Simulation summary

Compound, Space group, Theory, Conduction-band density-of-states effective mass [mₑ], Effective density of states in the conduction band at 300 K [per cm³], Energy offset of the second conduction band from the first [eV], Hole eff. mass [mₑ], DOS effective mass m*_DOS (holes) [mₑ], Effective density of states in the valence band at 300 K [per cm³]
(C10H6)(C8H4N2), "P-1, no. 2", r2SCAN+rVV10, 8.3, 6e+20, 0.61, 5.2, 7.8, 5.5e+20